fluorite-type PtSn2, iron dopant on a tin site (FeSn), 1 out of 16 by DFT-PBEsol (remark: doubtful) -> substitution energy 1.28 eV
HP2-silicon(IV) sulfide, chromium dopant on a silicon site (CrSi) (site 2 of 3), 1 out of 12 by DFT-PBEsol -> substitution energy 1.33 eV